| compound | system | functional | remark | reaction energy per additional molecule as coverage goes from 3.21 to 3.85 nm⁻² (negative if favourable) [eV] | reaction energy per additional molecule as coverage goes from 3.85 to 4.81 nm⁻² (negative if favourable) [eV] |
|---|---|---|---|---|---|
| clean Ni(111) | ordered monolayer of the phosphonic acid C7H9O3P (R-PO(OH)2 → RPO3H* + ½ H2, R = benzyl) | optB88-vdW on rev-vdW-DF2 geometries | not checked against measurements; a small difference, which magnifies errors | -1.9 | -1.9 |